Calculated properties

At the PBEsol level, the point defect Ga_Cd (site 3 of 3) in HgCd3SeTe3 (space group P1) (substituted fraction x = 1/12) shows a calculated energy separation between the highest filled and lowest empty states of 0.000 eV. According to PBEsol, the point defect Si_As in In6N2P3As (space group Cm) (substituted fraction x = 1/4) has a calculated energy separation between the highest filled and lowest empty states of 0.000 eV. According to r2SCAN, Hg substituting for Ga in BaGaAl (space group P4/nmm) (1 in 8) has a calculated energy separation between the highest filled and lowest empty states of 0.000 eV. At the HISS level, W2NbVO10 (space group P4mm) shows a calculated energy separation between the highest filled and lowest empty states of 1.492 eV and a largest atomic spin magnetic moment of 0.781 μB. According to HSE06, the point defect Sn_As (site 1 of 2) in In7N2P3As2 (space group Cm) (25% Sn substitution) has a calculated energy separation between the highest filled and lowest empty states of 0.000 eV. At the GFN1-xTB (tight binding) level, the point defect Ga_Ge (next to 4 Ge) in Ge3Si (space group Cmcm) (substituted fraction x = 1/24) shows a calculated energy separation between the highest filled and lowest empty states of 0.000 eV. According to ωB97X, a neutral F interstitial in RbHgBiBr6 (space group P312) (27-atom cell) has a calculated energy separation between the highest filled and lowest empty states of 5.791 eV, a net magnetic moment of the simulation cell (spin only) of 1 μB and a largest atomic spin magnetic moment of 0.332 μB. At the optB86b-vdW level, the point defect Te_S in Hg2Cd2SSe3 (space group Pm) (substituted fraction x = 1/4) shows a calculated energy separation between the highest filled and lowest empty states of 0.000 eV. At the DD-r²SCANH level, the point defect Zn_V in V2MgO6 (space group C2/m) (substituted fraction x = 1/6) shows a calculated energy separation between the highest filled and lowest empty states of 2.630 eV. According to WC, the point defect Ru_Cu in stannite CdCu2GeSe4 (25% Ru substitution) has a calculated energy separation between the highest filled and lowest empty states of 0.000 eV. At the BLYP level, the point defect Pb_Ge (site 2 of 13) in Ge13SiC2 (space group P1) (substituted fraction x = 1/26) shows a calculated energy separation between the highest filled and lowest empty states of 0.000 eV. At the HISS level, the point defect Sb_Cu in CuBS2 (space group I-42d) (substituted fraction x = 1/8) shows a calculated energy separation between the highest filled and lowest empty states of 1.142 eV. At the r2SCAN level, the point defect Ta_Nb (next to 1 As and 5 P) in Nb2AsP (space group Pc) (substituted fraction x = 1/16) (remark: doubtful: the k-points may have missed a band edge, or a crossing of bands) shows a calculated energy separation between the highest filled and lowest empty states of 0.199 eV. According to PBEsol, the point defect Be_B in AlIn2BSb4 (space group Pmm2) (substituted fraction x = 1/4) has a calculated energy separation between the highest filled and lowest empty states of 0.000 eV. At the r2SCAN level, the point defect Al_Pb in alpha-PbO2 (substituted fraction x = 1/8) shows a calculated energy separation between the highest filled and lowest empty states of 0.000 eV. At the HSE06 level, a neutral Te interstitial in WMo2VTe8 (space group P3m1) (36-atom cell) (remark: doubtful: the cells may differ in a second way, such as a distortion that only some of them made, so their differences needn't come from the stated change) shows a calculated energy separation between the highest filled and lowest empty states of 0.199 eV. According to optPBE-vdW, the neutral point defect V_In (site 1 of 4) in GaIn4As3Sb2 (space group Cm) (30-atom simulation cell) has a calculated energy separation between the highest filled and lowest empty states of 0.000 eV. At the LDA level, Br substituting for Se in HfZr2S4Se2 (space group P-3m1) (1 in 8) shows a calculated energy separation between the highest filled and lowest empty states of 0.000 eV. At the optB88-vdW level, Ga2MgTe4 (space group R-3m) shows a calculated energy separation between the highest filled and lowest empty states of 0.000 eV. According to HSE06, the point defect Pb_Sn in kesterite SnCu2BeSe4 (substituted fraction x = 1/4) has a calculated energy separation between the highest filled and lowest empty states of 0.579 eV. At the vdW-DF2 level, the point defect Se_N in zinc-blende InN (substituted fraction x = 1/16) shows a calculated energy separation between the highest filled and lowest empty states of 0.000 eV. At the PBEsol level, the point defect Al_Tl in TlPd2Se3 (space group P-3m1) (16.7% Al substitution) shows a calculated energy separation between the highest filled and lowest empty states of 0.000 eV. According to AK13, Sn substituting for Fe in epsilon-FeSi (space group P213) (12.5% Sn) has a calculated energy separation between the highest filled and lowest empty states of 0.000 eV. According to LDA, the point defect Au_Pd in Pd2La2O5 (space group P42/m) (substituted fraction x = 1/8) has a calculated energy separation between the highest filled and lowest empty states of 0.062 eV. At the HSE06 level, Si substituting for P (site 1 of 4) in Al8P5Sb3 (space group Amm2) (1 in 20) shows a calculated energy separation between the highest filled and lowest empty states of 0.000 eV. According to sX-LDA, the point defect Sb_Hf (next to 6 S) in a sheet of TiHf2S5Se (25% Sb substitution) has a calculated energy separation between the highest filled and lowest empty states of 0.000 eV. According to HSE06, the neutral point defect V_Sb (site 2 of 2) in Al5In2As5Sb2 (space group Cm) (42-atom simulation cell) has a calculated energy separation between the highest filled and lowest empty states of 0.000 eV and a largest atomic spin magnetic moment of 0.189 μB. According to PBEsol, the point defect Si_As (next to 2 Ga and 2 In) in Ga3InPAs3 (space group P1) (substituted fraction x = 1/12) has a calculated energy separation between the highest filled and lowest empty states of 0.000 eV. According to LDA, the neutral point defect As_Ag in Ag2CaSrAs2 (space group P-3m1) (24-atom simulation cell) has a calculated energy separation between the highest filled and lowest empty states of 0.019 eV. At the HSE06+D3(BJ) level, the neutral point defect S_W in MoWSSe3 (space group P21/m) (24-atom simulation cell) shows a calculated energy separation between the highest filled and lowest empty states of 0.000 eV. At the HSEsol level, Pt substituting for Sn in SnSb2Te4 (space group R-3m) (1 in 4) (remark: doubtful: a hybrid seldom loses a moment, so this one has probably kept a false state from its start) shows a calculated energy separation between the highest filled and lowest empty states of 0.000 eV, a net magnetic moment of the simulation cell (spin only) of 0.001 μB and a largest atomic spin magnetic moment of 0.001 μB. At the r2SCAN level, the neutral point defect Li_i in GaIn2BP4 (space group Pm) (32-atom simulation cell) (remark: doubtful: the moment doesn't fit the electron count, so bands are partly filled on this k-mesh) shows a calculated energy separation between the highest filled and lowest empty states of 0.000 eV.